When Rb3U3SnSe8 (space group R-3m, rhombohedral) is calculated with r²SCAN+rVV10, the rubidium 4p occupation number per atom is 6.0, the Rb 4p-band center vs. E_F (occupied states) is -11.91 eV, the uranium 6d occupation number per atom is 2.2, the uranium 5f occupation number per atom is 3.0, the U 5f-band center vs. E_F (occupied states) is -0.83 eV and the tin 5s occupation number per atom is 1.9. When Ca8Pt2Bi (space group C2/m) is calculated with r2SCAN meta-GGA, the platinum 5d occupation number per atom is 9.5, the Pt 5d-band center vs. E_F (occupied states) is -3.17 eV, the bismuth 6s occupation number per atom is 1.9, the Bi 6s-band center vs. E_F (occupied states) is -11.02 eV, the bismuth 6p occupation number per atom is 4.9 and the Bi 6p-band center vs. E_F (occupied states) is -2.56 eV. When Y6CoSn2 (space group Imm2) is calculated with r2SCAN meta-GGA, the yttrium 4d occupation number per atom is 2.0, the Y 4d-band center vs. E_F (occupied states) is -1.43 eV, the cobalt 3d occupation number per atom is 7.8, the Co 3d-band center vs. E_F (occupied states) is -1.84 eV, the tin 5s occupation number per atom is 1.4 and the Sn 5s-band center vs. E_F (occupied states) is -7.40 eV. We ran r²SCAN+rVV10 on Eu(H2PO4)2 (space group P1, triclinic) and found that its phosphorus 3p occupation number per atom is 0.8, its occupied P 3p band centre relative to the VBM is -9.64 eV, its oxygen 2p occupation number per atom is 4.3 and its occupied O 2p band centre relative to the VBM is -7.66 eV. When Pt8In2Sb (space group P4/mmm, tetragonal) is calculated with r2SCAN meta-GGA, the antimony 5s occupation number per atom is 1.5, the Sb 5s-band center vs. E_F (occupied states) is -10.64 eV, the antimony 5p occupation number per atom is 3.3 and the Sb 5p-band center vs. E_F (occupied states) is -4.69 eV. When Y3Rh9Si2Sb3 (space group P-62m, hexagonal) is calculated with r2SCAN meta-GGA, the antimony 5s occupation number per atom is 1.5, the Sb 5s-band center vs. E_F (occupied states) is -10.68 eV, the antimony 5p occupation number per atom is 3.2 and the Sb 5p-band center vs. E_F (occupied states) is -4.62 eV. When MgIr4ZnGa2 (space group P4/mmm, tetragonal) is calculated with r2SCAN meta-GGA, the gallium 4p occupation number per atom is 2.5 and the Ga 4p-band center vs. E_F (occupied states) is -4.40 eV. When Ca4DyO(BO3)3 (space group Cm, monoclinic) is calculated with r2SCAN meta-GGA, the dysprosium 5d occupation number per atom is 1.2, the occupied Dy 5d band centre relative to the VBM is -2.33 eV, the boron 2p occupation number per atom is 1.1, the occupied B 2p band centre relative to the VBM is -4.13 eV, the oxygen 2p occupation number per atom is 5.1 and the occupied O 2p band centre relative to the VBM is -2.28 eV. When CaY2Sn9 (space group P4/mmm, tetragonal) is calculated with r2SCAN meta-GGA, the yttrium 4d occupation number per atom is 2.2, the Y 4d-band center vs. E_F (occupied states) is -2.95 eV, the tin 5s occupation number per atom is 1.6, the Sn 5s-band center vs. E_F (occupied states) is -7.13 eV, the tin 5p occupation number per atom is 2.6 and the Sn 5p-band center vs. E_F (occupied states) is -3.21 eV. We ran r²SCAN+rVV10 on Tl2ThSnS4 (space group P2/m, monoclinic) and found that its tin 5s occupation number per atom is 1.9, its occupied Sn 5s band centre relative to the VBM is -5.28 eV, its tin 5p occupation number per atom is 1.6, its sulfur 3p occupation number per atom is 4.6 and its occupied S 3p band centre relative to the VBM is -2.95 eV. When RbAg3SeS (space group C2/m, monoclinic) is calculated with r2SCAN meta-GGA, the sulfur 3p occupation number per atom is 5.0 and the occupied S 3p band centre relative to the VBM is -2.69 eV. We ran r²SCAN+rVV10 on TlIn2Br4 (space group C2/m, monoclinic) and found that its bromine 4p occupation number per atom is 5.3 and its occupied Br 4p band centre relative to the VBM is -2.58 eV.